1. chalcopyrite CdGeAs2, promethium incorporated on the cadmium sublattice: HSE06 (remark: 4f levels left out) (+/0) donor level above the valence band 0.52 eV, (+/0) donor level below the conduction band 0.00 eV
2. Cu2CdSiSeS3 (No. 8), electron self-trapping: r2SCAN (remark: no self-trapped carrier was found) E_trap 0.00 eV
3. BaB12H12 (P31c), (11-20) surface, ending in half a plane of H over half a plane of H, half a plane of H, B, BH, B, half a plane of H and B, from the bulk band edges: HSE06 ionization potential (IP) 8.44 eV
4. Co13Ir2 (No. 2), (1 -2 1)-oriented surface, terminated by Co13Ir2 over Co13Ir2: r2SCAN isotropic surface stress f (tensile positive) 3.3 N/m
5. GeSb2Te4 (R3m), interstitial Te: DD-RSH-CAM (remark: further charges may be stable) (0/2-) transition level above the valence band 0.07 eV, (0/2-) transition level below the conduction band 0.26 eV
6. GaAlSb2 (P-4m2), Al and Ga on each other's sites, charge: 0: r2SCAN+rVV10 site-exchange energy for two neighboring atoms -0.01 eV
7. HgZn2Se3 (No. 9), zinc vacancy, 4a (0.0, 0.25, 0.51): r2SCAN+rVV10 with HSE06 band edges (2+/0) transition level above the valence band 0.12 eV, (2+/0) transition level below the conduction band 1.31 eV, (0/2-) transition level above the valence band 0.40 eV, (0/2-) transition level below the conduction band 1.03 eV
8. Al2Mo3O12 (No. 60), (0 1 0)-oriented surface, terminated by 4 O over Mo and 2 Mo, from the bulk band edges: r2SCAN electron affinity (EA) 6.03 eV
9. BaSi2P2 (No. 105), phosphorus vacancy: r2SCAN with HSE06 band edges emission FWHM at room temperature for electron capture in charge state +1 0.30 eV
10. zinc-blende InP, magnesium–phosphorus defect pair (Mg_{In}–P_{In}): HSE06 association energy for Mg_{In}^{-} + P_{In}^{2+} -> (Mg_{In}-P_{In})^{+} (energy released on pairing) 0.60 eV, association energy for Mg_{In}^{-} + P_{In}^{+} -> (Mg_{In}-P_{In})^{0} (energy released on pairing) 0.38 eV, association energy for Mg_{In}^{-} + P_{In}^{0} -> (Mg_{In}-P_{In})^{-} (energy released on pairing) 0.16 eV
11. Sm3Au3Bi4 (No. 220), gold vacancy, at the chemical potential limit most favorable to the defect: r2SCAN+rVV10 with HSE06 band edges formation energy at the VBM for charge state 0 0.82 eV, formation energy at the VBM for charge state -1 0.83 eV
12. Nd10S19 (No. 86), chlorine incorporated on the sulfur sublattice, Wyckoff site 2a, (x, y, z) = (0.25, 0.25, 0.25), atomic chemical potentials minimizing the defect formation energy: r2SCAN with HSE06 band edges ΔH_f (E_F = E_VBM + E_g/2) 0.18 eV